transition-state theory on r2SCAN+rVV10 predicts that the reaction O-H* + HfCl4 → O-HfCl3* + HCl at a full inhibitor layer of HCOOH (bound by HCOOH + OH* → CHO2* + H2O; 4.1 per nm²), less one molecule per cell, on amorphous SiO<sub>2</sub> surface bearing 4.1 OH groups per nm² (in-plane cell area 1.45 nm², pressure of the gas 10 Pa) (remark: not checked against measurements; one patch of a glass that a learned potential made; the slab has a lower form; with estimated vibrations) has a base-10 logarithm of the per-site net rate in s⁻¹ at 150 °C, assuming no competing reactions of 4.2, a base-10 logarithm of the per-site net rate in s⁻¹ at 250 °C, assuming no competing reactions of 4.1 and a base-10 logarithm of the per-site net rate in s⁻¹ at 350 °C, assuming no competing reactions of 4.0. transition-state theory on r2SCAN+rVV10 predicts that the reaction HfCl4 → HfCl3* + Cl* at a full inhibitor layer of 2,2,6,6-tetramethyl-3,5-heptanedione (enol) (bound by Hthd + OH* → C11H19O2* + H2O; 1.7 per nm²), less one molecule per cell, on amorphous HfO<sub>2</sub> surface bearing 6.7 OH groups per nm² (in-plane cell area 1.19 nm², pressure of the gas 10 Pa) (remark: not checked against measurements; one patch of a glass that a learned potential made; the product can fall back, so it assumes a further step that takes 1 s; with estimated vibrations) has a base-10 logarithm of the per-site net rate in s⁻¹ at 150 °C, assuming no competing reactions of 1.3, a base-10 logarithm of the per-site net rate in s⁻¹ at 250 °C, assuming no competing reactions of 1.2 and a base-10 logarithm of the per-site net rate in s⁻¹ at 350 °C, assuming no competing reactions of 1.2. transition-state theory on r2SCAN+rVV10 gives the reaction Ru(dmpd)2 → C14H21Ru* + H* (by C-H scission; Ru(dmpd)2 = bis(2,4-dimethylpentadienyl)ruthenium) at a full inhibitor layer of (dimethylamino)trimethylsilane (bound by SiMe3(NMe2) → SiC5H14N* + ½ H2; 1.9 per nm²), less one molecule per cell, on clean ruthenium (0001) surface (in-plane cell area 1.57 nm², pressure of the gas 10 Pa) (remark: not checked against measurements; the inhibitors move aside, over an unknown barrier; with estimated vibrations) a base-10 logarithm of the per-site net rate in s⁻¹ at 150 °C, assuming no competing reactions of 4.2, a base-10 logarithm of the per-site net rate in s⁻¹ at 250 °C, assuming no competing reactions of 4.1 and a base-10 logarithm of the per-site net rate in s⁻¹ at 350 °C, assuming no competing reactions of 4.1. transition-state theory on rev-vdW-DF2//r2SCAN+rVV10 predicts that the reaction PH2(tBu) → PH(tBu)* + H* (PH2(tBu) = (tert-butyl)phosphine) on bare Si(100) in the p(2×2) buckled-dimer reconstruction (in-plane cell area 1.18 nm², pressure of the gas 10 Pa) (remark: this method missed its lab check on sticking probabilities; a by-product's leaving isn't counted; a lower path may exist; the product can fall back, so it assumes a further step that takes 1 s) has a base-10 logarithm of the per-site net rate in s⁻¹ at 150 °C, assuming no competing reactions of 4.2, a base-10 logarithm of the per-site net rate in s⁻¹ at 250 °C, assuming no competing reactions of 3.6, a base-10 logarithm of the per-site net rate in s⁻¹ at 350 °C, assuming no competing reactions of 2.1 and a base-10 logarithm of the per-site net rate in s⁻¹ at 450 °C, assuming no competing reactions of 0.1. transition-state theory on rev-vdW-DF2//r2SCAN+rVV10 gives the reaction [C4H10O3P]* + Mo(PhEt)2 → [C4H10O3P]Mo(PhEt)* + PhEt (Mo(PhEt)2 = bis(ethylbenzene)molybdenum) at a full inhibitor layer of butylphosphonic acid (bound by BuPO3H2 → PC4H10O3* + ½ H2; 5.9 per nm²) on clean molybdenum (110) surface (in-plane cell area 1.54 nm², pressure of the gas 10 Pa) (remark: not checked against measurements; a structure isn't fully relaxed; from a constrained structure, not a true saddle; the final products' energy is unknown; with estimated vibrations) a base-10 logarithm of the per-site net rate in s⁻¹ at 150 °C, assuming no competing reactions of -85.7, a base-10 logarithm of the per-site net rate in s⁻¹ at 250 °C, assuming no competing reactions of -69.7 and a base-10 logarithm of the per-site net rate in s⁻¹ at 350 °C, assuming no competing reactions of -58.8. transition-state theory on r2SCAN+rVV10 predicts that the reaction Mo(C6H6)2 → C12H11Mo* + H* (by C-H scission, on the surface's metal atoms) at a full inhibitor layer of bis(dimethylamino)dimethylsilane (bound by SiMe2(NMe2)2 → SiC4H12N* + C2H6N*; 1.1 per nm²) on bare (100) face of TiN (in-plane cell area 1.78 nm², pressure of the gas 10 Pa) (remark: not checked against measurements; a structure isn't fully relaxed; assumes that the H is carried off; from a constrained structure, not a true saddle; its electronic state is in doubt; with estimated vibrations) has a base-10 logarithm of the per-site net rate in s⁻¹ at 150 °C, assuming no competing reactions of -14.0, a base-10 logarithm of the per-site net rate in s⁻¹ at 250 °C, assuming no competing reactions of -11.3 and a base-10 logarithm of the per-site net rate in s⁻¹ at 350 °C, assuming no competing reactions of -9.4. transition-state theory on rev-vdW-DF2//r2SCAN+rVV10 gives the reaction Hf(NMe2)4 → C8H23HfN4* + H* (by C-H scission; Hf(NMe2)4 = tetrakis(dimethylamido)hafnium) at a full inhibitor layer of thiophene (bound by thiophene → C4H4S*; 2.7 per nm²) on clean tungsten (110) surface (in-plane cell area 1.48 nm², pressure of the gas 10 Pa) (remark: not checked against measurements; assumes that the H is carried off; with estimated vibrations) a base-10 logarithm of the per-site net rate in s⁻¹ at 150 °C, assuming no competing reactions of -7.8, a base-10 logarithm of the per-site net rate in s⁻¹ at 250 °C, assuming no competing reactions of -7.6 and a base-10 logarithm of the per-site net rate in s⁻¹ at 350 °C, assuming no competing reactions of -7.4. transition-state theory on r2SCAN+rVV10 gives the reaction [C8H17S]* + HfCl4 → Cl* + [C8H17S]HfCl3 at a full inhibitor layer of 1-octanethiol (bound by OctSH → C8H17S* + ½ H2; 6.1 per nm²) on clean copper (111) surface (in-plane cell area 1.48 nm², pressure of the gas 10 Pa) (remark: not checked against measurements; from a constrained structure, not a true saddle; the final products' energy is unknown; with estimated vibrations) a base-10 logarithm of the per-site net rate in s⁻¹ at 150 °C, assuming no competing reactions of -41.8, a base-10 logarithm of the per-site net rate in s⁻¹ at 250 °C, assuming no competing reactions of -33.8 and a base-10 logarithm of the per-site net rate in s⁻¹ at 350 °C, assuming no competing reactions of -28.3. transition-state theory on rev-vdW-DF2//r2SCAN+rVV10 gives the reaction O-[C4H12NSi]* + MoCl5 → O-MoCl4* + [C4H12NSi]Cl at a full inhibitor layer of bis(dimethylamino)dimethylsilane (bound by SiMe2(NMe2)2 + H* → SiC4H12N* + C2H7N; 1.4 per nm²) on Cu<sub>2</sub>O(100) with 5.6 bridging OH/nm² (model of native copper oxide) (in-plane cell area 1.43 nm², pressure of the gas 10 Pa) (remark: not checked against measurements; with estimated vibrations) a base-10 logarithm of the per-site net rate in s⁻¹ at 250 °C, assuming no competing reactions of -5.3, a base-10 logarithm of the per-site net rate in s⁻¹ at 400 °C, assuming no competing reactions of -2.8 and a base-10 logarithm of the per-site net rate in s⁻¹ at 550 °C, assuming no competing reactions of -2.2. transition-state theory on HSE06-D3(BJ)//r2SCAN+rVV10 gives the reaction N-H* + HfI4 → N-HfI3* + HI at a full inhibitor layer of acetylacetone (enol) (bound by Hacac + NH2* → C5H7O2* + NH3; 3.4 per nm²) on a-Si<sub>3</sub>N<sub>4</sub> slab terminated by NH<sub>2</sub> (4.3 nm⁻²) and NH (4.3 nm⁻²) (in-plane cell area 1.16 nm², pressure of the gas 10 Pa) (remark: not checked against measurements; from a constrained structure, not a true saddle; its edge-sharing tetrahedra may be unusually reactive; one patch of a glass that a learned potential made; other bonds change too; the final products' energy is unknown; the slab has a lower form; with estimated vibrations) a base-10 logarithm of the per-site net rate in s⁻¹ at 150 °C, assuming no competing reactions of -55.1, a base-10 logarithm of the per-site net rate in s⁻¹ at 250 °C, assuming no competing reactions of -42.3 and a base-10 logarithm of the per-site net rate in s⁻¹ at 350 °C, assuming no competing reactions of -35.8. transition-state theory on ωB97M-V//r2SCAN+rVV10 gives the reaction O-H* + RuCpEt(CO)2 → O-Ru(C5H5)(CO)2* + C2H6 (RuCpEt(CO)2 = dicarbonyl(cyclopentadienyl)(ethyl)ruthenium) on amorphous Ta<sub>2</sub>O<sub>5</sub> surface bearing 4.7 OH groups per nm² (in-plane cell area 1.27 nm², pressure of the gas 10 Pa) (remark: r2SCAN+rVV10 missed its lab check on sticking probabilities; one patch of a glass that a learned potential made; the slab has a lower form) a base-10 logarithm of the per-site net rate in s⁻¹ at 150 °C, assuming no competing reactions of -1.3, a base-10 logarithm of the per-site net rate in s⁻¹ at 250 °C, assuming no competing reactions of -1.4, a base-10 logarithm of the per-site net rate in s⁻¹ at 350 °C, assuming no competing reactions of -1.4 and a base-10 logarithm of the per-site net rate in s⁻¹ at 450 °C, assuming no competing reactions of -1.5. transition-state theory on rev-vdW-DF2//r2SCAN+rVV10 gives the reaction Ru(chd)(CO)3 → Ru(chd)(CO)2* + CO (Ru(chd)(CO)3 = tricarbonyl(1,3-cyclohexadiene)ruthenium) on amorphous Al<sub>2</sub>O<sub>3</sub> surface bearing 7.2 OH groups per nm² (in-plane cell area 1.11 nm², pressure of the gas 10 Pa) (remark: this method missed its lab check on sticking probabilities; one patch of a glass that a learned potential made; other bonds change too; the slab has a lower form) a base-10 logarithm of the per-site net rate in s⁻¹ at 150 °C, assuming no competing reactions of -10.1, a base-10 logarithm of the per-site net rate in s⁻¹ at 250 °C, assuming no competing reactions of -8.4, a base-10 logarithm of the per-site net rate in s⁻¹ at 350 °C, assuming no competing reactions of -7.2 and a base-10 logarithm of the per-site net rate in s⁻¹ at 450 °C, assuming no competing reactions of -6.3.